{"compound": "Ba₂AsSe₅", "space_group": "Cm", "method": "r2SCAN+rVV10", "electrons per atom (filled shells, Ba 5p)": 6.0, "band centre from the Fermi level (filled shells, Ba 5p) [eV]": -13.44, "electrons per atom (filled shells, As 4s)": 1.8, "band centre from the Fermi level (filled shells, As 4s) [eV]": -11.44, "electrons per atom (filled shells, As 4p)": 3.0, "electrons per atom (filled shells, Se 4p)": 4.7}